First-principles data

| Crystal | Symmetry | Case | Method | Electron affinity [eV] |
|---|---|---|---|---|
| Ga4AlP3Sb2 | Cm | (010) surface, 6.1 Å film | r2SCAN meta-GGA | 4.84 |